Q: What does r2SCAN+rVV10 with HSE06 band edges give for TiSi2(010) [Cmcm] on cubic BeS(110) (remark: this method failed a lab check: a barrier's change between two metals on one substrate)?
A: The electron barrier is 1.50 eV and the hole barrier is 2.58 eV.

Q: What does r2SCAN+rVV10 with HSE06 band edges give for R32 Ni3Se2(01-12) on P42/nmc ZrO2(001), fit 4 (remark: this method failed a lab check: a barrier's change between two metals on one substrate)?
A: The electron barrier is 1.67 eV and the hole barrier is 4.02 eV.

Q: What does r2SCAN+rVV10 with HSE06 band edges give for orthorhombic YGe(001) on trigonal CaCd2Sb2(0001) (remark: this method failed a lab check: a barrier's change between two metals on one substrate)?
A: The electron barrier is 0.535 eV and the hole barrier is 0.0443 eV.

Q: What does r2SCAN+rVV10 with HSE06 band edges give for Fd-3m LiGa(111) on Ibam SiS2(100) (remark: this method failed a lab check: a barrier's change between two metals on one substrate)?
A: The electron barrier is 0.344 eV and the hole barrier is 3.53 eV.

Task: estimate the r2SCAN+rVV10 with HSE06 band edges result for monolayer WSe2 on Ti(11-20) (remark: the sheet didn't stay whole; this method failed a lab check: a barrier's change between two contacts, against spectra).
Answer: electron barrier 0.669 eV and hole barrier 1.08 eV

Q: What does r2SCAN+rVV10 with HSE06 band edges give for MAX-phase Ti2AlN(0001) on cubic MnS(100) (remark: this method failed a lab check: a barrier's change between two metals on one substrate)?
A: The electron barrier is 0.759 eV and the hole barrier is 2.06 eV.

Q: What does r2SCAN+rVV10 with HSE06 band edges give for Fm-3m Th(111) on Pnma MoO3(100) (remark: this method failed a lab check: a barrier's change between two metals on one substrate)?
A: The electron barrier is 0.118 eV and the hole barrier is 3.09 eV.

Q: What does r2SCAN+rVV10 with HSE06 band edges give for P6/mmm SrPd5(10-10) on P-3m1 La2O3(0001) (remark: this method failed a lab check: a barrier's change between two metals on one substrate)?
A: The electron barrier is 2.93 eV and the hole barrier is 2.34 eV.

Q: What does r2SCAN+rVV10 with HSE06 band edges give for face-centered cubic Ag(100) on orthorhombic LaOS(110), lattice match 3 (remark: this method failed a lab check: a barrier's change between two metals on one substrate)?
A: The electron barrier is 1.80 eV and the hole barrier is 0.715 eV.

Q: What does r2SCAN+rVV10 with HSE06 band edges give for cementite-type Cr3C(010) on monoclinic Lu2SiO5(20-1) (remark: this method failed a lab check: a barrier's change between two metals on one substrate)?
A: The electron barrier is 1.90 eV and the hole barrier is 4.62 eV.

Q: What does r2SCAN+rVV10 with HSE06 band edges give for cubic MgAu(100) on SiO2(001) [P41212] (remark: this method failed a lab check: a barrier's change between two metals on one substrate)?
A: The electron barrier is 2.67 eV and the hole barrier is 4.88 eV.

Q: What does r2SCAN+rVV10 with HSE06 band edges give for B2 ErMg(110) on cubic SiGe(110) (remark: this method failed a lab check: a barrier's change between two metals on one substrate; 4f levels left out)?
A: The electron barrier is 0.571 eV and the hole barrier is 0.437 eV.

Task: estimate the r2SCAN+rVV10 with HSE06 band edges result for cubic ZrRh3(100) on cubic BaO(100) (remark: this method failed a lab check: a barrier's change between two metals on one substrate).
Answer: electron barrier 0.234 eV and hole barrier 2.99 eV

Q: What does r2SCAN+rVV10 with HSE06 band edges give for TiAl(101)/Sr-terminated orthorhombic perovskite-structured SrHfO3(010)?
A: The electron barrier is 1.17 eV.

Task: estimate the r2SCAN+rVV10 with HSE06 band edges result for cubic NbN(100) on hexagonal CaTa4O11(10-12) (remark: this method failed a lab check: a barrier's change between two metals on one substrate).
Answer: electron barrier 1.05 eV and hole barrier 3.90 eV

Q: What does r2SCAN+rVV10 with HSE06 band edges give for face-centered cubic Ag(100) on tetragonal AgGaS2(101) (remark: this method failed a lab check: a barrier's change between two metals on one substrate)?
A: The electron barrier is 0.966 eV and the hole barrier is 1.31 eV.